Calculated properties

amorphous-phase InGaZnO4, O atom (bonded to 2 In and 1 Ga; 3.16 Å from the defect) at an O vacancy holding two H (charge +2; as one H on metal and a hydroxyl; the missing O was bonded to 1 In, 1 Ga and 1 Zn; nearest metals Zn at 1.9 Å, Ga at 2.0 Å, In at 2.5 Å, Ga at 2.7 Å and Ga at 3.1 Å) by DFT-r2SCAN (remark: not checked against measurements; a learned potential made the glass; without the cell's charged background, about 0.2 eV higher per unit of positive charge; with the core hole its sign may differ) → O 1s XPS binding energy shift (initial-state approximation) referenced to the mean of all O sites in the defect-free film 0.06 eV, ΔEB(O 1s, initial state) with respect to the same site in the defect-free cell 0.12 eV
a-In-Zn-O (cation ratio In:Zn = 1:5), O atom (neighbours Zn at 1.96 Å (which has 4 O), Zn at 1.97 Å (4 O), Zn at 2.08 Å (4 O), Zn at 2.18 Å (3 O); 2.72 Å from the defect) at an O vacancy (charge 0; the missing O was bonded to 4 Zn; nearest metals Zn at 1.4 Å, Zn at 1.7 Å, Zn at 2.1 Å, Zn at 2.5 Å and Zn at 3.6 Å) by DFT-r2SCAN (remark: not checked against measurements; a learned potential made the glass; with the core hole its sign may differ) → O 1s XPS binding energy shift (initial-state approximation) referenced to the mean of all O sites in the defect-free film 0.22 eV, ΔEB(O 1s, initial state) with respect to the same site in the defect-free cell 0.96 eV
amorphous Ga-Zn oxide (Ga:Zn = 1:5), O atom (bonded to 2 Ga and 1 Zn; 3.36 Å from the defect) at an O vacancy (charge 0; the missing O was bonded to 1 Ga and 3 Zn; nearest metals Zn at 1.3 Å, Zn at 1.6 Å, Zn at 1.8 Å, Ga at 2.3 Å and Zn at 3.3 Å) by DFT-r2SCAN (remark: not checked against measurements; a learned potential made the glass; with the core hole its sign may differ) → O 1s XPS binding energy shift (initial-state approximation) referenced to the mean of all O sites in the defect-free film -0.03 eV, ΔEB(O 1s, initial state) with respect to the same site in the defect-free cell -0.04 eV
amorphous multicomponent oxide with In, Ga and Zn cations in a mole ratio of 3:1:2, O atom (bonded to 3 In; to 3 In and 1 Ga without the defect; 2.21 Å from the defect) at an O vacancy (charge +2; the missing O was bonded to 4 In; nearest metals In at 2.0 Å, In at 2.3 Å, In at 2.4 Å, In at 2.4 Å and Ga at 3.3 Å) by DFT-r2SCAN (remark: not checked against measurements; a learned potential made the glass; includes a lasting rearrangement of the glass; without the cell's charged background, about 0.2 eV higher per unit of positive charge; with the core hole its sign may differ) → O 1s XPS binding energy shift (initial-state approximation) referenced to the mean of all O sites in the defect-free film 0.01 eV, ΔEB(O 1s, initial state) with respect to the same site in the defect-free cell -0.60 eV
amorphous multicomponent oxide with In, Ga and Zn cations in a mole ratio of 1:2:1, O atom (bonded to 3 Ga; 3.35 Å from the defect) at interstitial H (charge +1; as a hydroxyl; nearest metals In at 2.5 Å, Ga at 2.5 Å, In at 2.6 Å, Ga at 3.0 Å and Ga at 3.0 Å) by DFT-r2SCAN (remark: not checked against measurements; a learned potential made the glass; includes a lasting rearrangement of the glass; without the cell's charged background, about 0.2 eV higher per unit of positive charge; with the core hole its sign may differ) → O 1s XPS binding energy shift (initial-state approximation) referenced to the mean of all O sites in the defect-free film 0.68 eV, ΔEB(O 1s, initial state) with respect to the same site in the defect-free cell 0.35 eV
amorphous multicomponent oxide with In, Ga and Zn cations in a mole ratio of 2:1:2, O atom (bonded to 2 In, 1 Ga and 1 Zn; 3.00 Å from the defect) at interstitial H (charge -1; as a hydroxyl; nearest metals In at 2.6 Å, Zn at 2.7 Å, In at 2.7 Å, In at 2.7 Å and In at 2.8 Å) by DFT-r2SCAN (remark: not checked against measurements; a learned potential made the glass; it may ionize in a larger cell; metals trap two of the electrons, and in HSE06 such forms are almost never as stable as charge +1; includes a lasting rearrangement of the glass; without the cell's charged background, about 0.2 eV higher per unit of positive charge; with the core hole its sign may differ) → O 1s XPS binding energy shift (initial-state approximation) referenced to the mean of all O sites in the defect-free film -0.10 eV, ΔEB(O 1s, initial state) with respect to the same site in the defect-free cell -0.06 eV
amorphous multicomponent oxide with In, Ga and Zn cations in a mole ratio of 1:4:1, O atom (bonded to 2 In and 1 Ga; 3.32 Å from the defect) at interstitial H (charge -1; as a hydroxyl; nearest metals Ga at 2.4 Å, In at 2.4 Å, Ga at 2.6 Å, Ga at 2.7 Å and Ga at 3.3 Å) by DFT-r2SCAN (remark: not checked against measurements; a learned potential made the glass; metals trap two of the electrons, and in HSE06 such forms are almost never as stable as charge +1; includes a lasting rearrangement of the glass; without the cell's charged background, about 0.2 eV higher per unit of positive charge; with the core hole its sign may differ) → O 1s XPS binding energy shift (initial-state approximation) referenced to the mean of all O sites in the defect-free film -0.44 eV, ΔEB(O 1s, initial state) with respect to the same site in the defect-free cell 0.08 eV
amorphous In-Ga oxide (In:Ga = 3:1), O atom (neighbours Ga at 1.86 Å (which has 3 O), In at 2.13 Å (5 O), In at 2.21 Å (5 O); 1.88 Å from the defect) at an O vacancy holding one H (charge -1; as H on metal; the missing O was bonded to 3 In and 1 Ga; nearest metals Ga at 1.3 Å, In at 1.7 Å, In at 2.6 Å, In at 2.6 Å and In at 3.7 Å) by DFT-r2SCAN (remark: not checked against measurements; a learned potential made the glass; metals trap two of the electrons, and in HSE06 such forms are almost never as stable as charge +1; without the cell's charged background, about 0.2 eV higher per unit of positive charge; with the core hole its sign may differ) → O 1s XPS binding energy shift (initial-state approximation) referenced to the mean of all O sites in the defect-free film -0.27 eV, ΔEB(O 1s, initial state) with respect to the same site in the defect-free cell -0.78 eV